tetragonal Ca$_2$GeB$_2$O$_7$ in P$\bar{4}$2$_1$m by r2SCAN meta-GGA -> average Bader charge of Ca 1.63 e, average Bader charge of Ge 2.50 e, average Bader charge of B 2.42 e, average Bader charge of O -1.52 e
monoclinic Rb$_6$Br$_5$ in C2/m by r2SCAN+rVV10 -> saturation magnetisation μ_0M_s 0.024 T, P(E$_F$) 39 %
CsCr3O8 in Pnma by r2SCAN+U -> shortest Cr–O distance 1.59 Å, shortest Cs–O distance 2.99 Å
hexagonal Y$_3$PtGa$_3$Si$_2$ in P$\bar{6}$2m by r2SCAN meta-GGA -> g(E$_F$) 0.41 per eV per atom
hexagonal TiCoSi in P$\bar{6}$2m by r2SCAN meta-GGA -> E$_f$ -0.74 eV atom⁻¹
rhombohedral Ta$_6$V$_7$ in R$\bar{3}$m by r2SCAN meta-GGA -> E$_f$ -0.09 eV atom⁻¹
orthorhombic TiVFe in Cmcm by r2SCAN meta-GGA -> principal EFG component V$_{zz}$ at the Ti site 1.44 ×10²¹ V/m², η$_Q$(Ti) 0.99, Ti quadrupolar coupling magnitude 8.59 MHz, Ti NQR frequency ν$_{NQR}$ (highest line) 1.65 MHz, principal EFG component V$_{zz}$ at the V site 1.32 ×10²¹ V/m², η$_Q$(V) 0.89
monoclinic AcON in C2/m by r2SCAN shifted to the HSE06 gap -> long-wavelength refractive index 2.39, ε$_∞$ 5.72, RI at 589 nm 3.35, birefringence Δn at long wavelengths 0.671, birefringence at 589 nm 2.105, direct absorption onset at α = 1 μm⁻¹ 2.01 eV
ReB2-type ruthenium diboride by r2SCAN meta-GGA -> g(E$_F$) 0.35 per eV per atom
tetragonal Ca$_2$Au$_3$AlGe$_4$ in P$\bar{4}$m2 by r2SCAN meta-GGA -> interband ε$_2$ averaged over 800–2500 nm 20
tetragonal BaAg$_2$BSe$_4$ in I$\bar{4}$2m by r2SCAN meta-GGA -> L* value 45, CIELAB red-green coordinate a* -2, CIELAB yellow-blue coordinate b* -14, C*$_{ab}$ 14
HfZrPd2 in Amm2 by r2SCAN meta-GGA -> bulk elastic modulus 153 GPa
Pd3GaO6 in Cmmm by r2SCAN meta-GGA -> shortest Pd–O distance 1.95 Å, shortest Ga–O distance 2.02 Å
monoclinic LaAsO$_3$ in P2$_1$/m by r2SCAN meta-GGA -> Pugh's ductility index (B/G) 2.26, speed of longitudinal sound waves 5.27 km s⁻¹, transverse elastic wave velocity v$_t$ 2.78 km s⁻¹, average sound velocity 3.11 km s⁻¹, θ$_D$ 383 K, theoretical minimum κ$_L$ 1.0 W m⁻¹ K⁻¹
orthorhombic LaY$_2$Ru in Pnma by r2SCAN meta-GGA -> average Bader charge of La 0.64 e, average Bader charge of Y 1.01 e, average Bader charge of Ru -2.66 e
monoclinic KCo(HCO$_2$)$_3$ (potassium cobalt formate) in C2/c by r2SCAN+U -> Co quadrupolar coupling magnitude 103 MHz, Co NQR frequency ν$_{NQR}$ (highest line) 22.0 MHz
monoclinic La$_8$Ag$_2$Al in C2/m by r2SCAN meta-GGA -> L* value 86, CIELAB red-green coordinate a* -1, CIELAB yellow-blue coordinate b* 4, C*$_{ab}$ 4
tetragonal MnRu$_4$Ge$_3$ in I4/mmm by r2SCAN meta-GGA -> V/N 13.5 Å^3/atom
Ag5BiO4 in P21/c by r2SCAN meta-GGA -> bulk modulus 53.8 GPa
monoclinic C$_{14}$H$_{14}$Br$_2$N$_4$Pb in P2/c by r2SCAN+rVV10 -> density 2.20 g/cc
triclinic Ho$_4$Zr$_3$O$_{12}$ in P$\bar{1}$ by r2SCAN meta-GGA -> energy separation between the two highest valence bands 0.00 eV
Co2CuGe2 in Pmma by r2SCAN meta-GGA -> average Bader charge of Co -0.10 e, average Bader charge of Cu 0.01 e, average Bader charge of Ge 0.09 e
C26H28CoN6O8 in P-1 by r2SCAN+rVV10 -> V/N 9.3 Å^3/atom
trigonal Ba$_3$SrTc$_2$N$_6$ in P$\bar{3}$m1 by r2SCAN meta-GGA -> number of electrons in occupied 5p states per Ba atom 6.0, barium 5p band centre (filled states only, valence band top at zero) -12.81 eV, number of electrons in occupied 4d states per Tc atom 5.0, technetium 4d band centre (filled states only, valence band top at zero) -3.61 eV, number of electrons in occupied 2p states per N atom 4.2, nitrogen 2p band centre (filled states only, valence band top at zero) -2.57 eV
rhombohedral As$_2$SeS$_2$ in R$\bar{3}$m by r2SCAN+rVV10 -> number of electrons in occupied 4s states per As atom 1.9, arsenic 4s band centre (filled states only, valence band top at zero) -10.30 eV, number of electrons in occupied 4p states per As atom 2.6, number of electrons in occupied 4p states per Se atom 4.4, selenium 4p band centre (filled states only, valence band top at zero) -2.92 eV, number of electrons in occupied 3p states per S atom 4.3
monoclinic Ag$_8$Te$_2$S in C2/m by r2SCAN meta-GGA -> mean atoms-in-molecules (AIM) basin volume for Ag 19.6 Å³, mean atoms-in-molecules (AIM) basin volume for Te 28.3 Å³, mean atoms-in-molecules (AIM) basin volume for S 21.7 Å³
LaAuBi2 in I4/mmm by r2SCAN+rVV10 -> E$_f$ -0.72 eV atom⁻¹
monoclinic AuSn$_2$GeTe$_4$ in P2/m by r2SCAN+rVV10 -> E$_f$ -0.13 eV atom⁻¹
Cs2LiCuCl6 in I4/mmm by r2SCAN+rVV10 -> principal EFG component V$_{zz}$ at the Cs site 2.30 ×10²¹ V/m², η$_Q$(Cs) 0.00, Cs quadrupolar coupling magnitude 0.190 MHz, Cs NQR frequency ν$_{NQR}$ (highest line) 0.041 MHz, principal EFG component V$_{zz}$ at the Li site -0.33 ×10²¹ V/m², η$_Q$(Li) 0.00
PdSe2 in R-3m by r2SCAN+rVV10 -> interband imaginary permittivity ε″ at 0.5 eV 15, interband imaginary permittivity ε″ at 0.75 eV 30, interband imaginary permittivity ε″ at 1 eV 36, interband imaginary permittivity ε″ at 1.25 eV 37, interband imaginary permittivity ε″ at 1.5 eV 31, interband imaginary permittivity ε″ at 2 eV 26
tetragonal CaCu$_2$F$_8$ in I422 by r2SCAN meta-GGA -> principal EFG component V$_{zz}$ at the Ca site 0.35 ×10²¹ V/m², η$_Q$(Ca) 0.15, Ca quadrupolar coupling magnitude 0.343 MHz, Ca NQR frequency ν$_{NQR}$ (highest line) 0.073 MHz, principal EFG component V$_{zz}$ at the Cu site -24.2 ×10²¹ V/m², η$_Q$(Cu) 0.03
rhombohedral EuTi(BO$_3$)$_2$ in R$\bar{3}$ by r2SCAN meta-GGA -> V/N 11.1 Å^3/atom